adsorbed AlHF$_{2}$ on Al/Ni-terminated NiAl(110) was studied in rev-vdW-DF2, where its nearest surface Ni distance from adsorbate Al equals 2.41 Å, its shortest bond from adsorbate Al to surface Al equals 2.74 Å, its nearest surface Al distance from adsorbate F equals 1.93 Å, its nearest surface Ni distance from adsorbate H equals 1.55 Å, its maximum Al–F bond distance in the adsorbate equals 1.80 Å and its Al–H bond distance in the adsorbate equals 1.88 Å. AlCl₃ adsorbed on the clean Ni(111) surface (coverage 1.20 per nm², intact) was studied in rev-vdW-DF2 (remark: at best metastable, as a reacted form is lower in r2SCAN+rVV10), where its minimum Al-Ni distance between adsorbate Al and surface Ni equals 2.35 Å.